HSE06 run on tetragonal scheelite bismuth vanadate (space group I4_1/a, tetragonal), arsenic-on-vanadium substitution, 1 of 4 replaced (remark: doubtful: it includes the strain energy of another functional's geometry) finished: substitution energy = 3.91 eV
r2SCAN run on In3Al2P5 (space group C2/m, monoclinic), zinc-on-aluminum substitution, 1 of 6 replaced finished: substitution energy = 1.03 eV